Simulation summary

Formula; Symmetry; Theory; Volume-normalized absorption cross section of a small nanosphere in water (400–700 nm) [μm²/μm³]; Volume-normalized absorption cross section of a small nanosphere in water (700–1350 nm) [μm²/μm³]
La2RhZn3; Pmm2; r²SCAN; 22; 4.4